| Formula | Symmetry | Theory | Result |
|---|---|---|---|
| C13H10FNO | P21 | r2SCAN+rVV10 | mean Bader atomic volume of carbon 10.3 Å3; mean Bader atomic volume of hydrogen 5.9 Å3; mean Bader atomic volume of oxygen 17.4 Å3; mean Bader atomic volume of nitrogen 13.4 Å3; mean Bader atomic volume of fluorine 15.0 Å3 |
| dititanium monoxide | #58 | r2SCAN | mean Bader atomic volume of titanium 13.2 Å3; mean Bader atomic volume of oxygen 9.8 Å3 |
| Fr2LiMnO4 | #36 | r2SCAN+U | mean Bader atomic volume of francium 37.8 Å3; mean Bader atomic volume of lithium 3.1 Å3; mean Bader atomic volume of manganese 7.8 Å3; mean Bader atomic volume of oxygen 17.6 Å3 |
| HfRh4Al3 | #166 | r2SCAN | mean Bader atomic volume of hafnium 11.8 Å3; mean Bader atomic volume of rhodium 21.2 Å3; mean Bader atomic volume of aluminum 6.0 Å3 |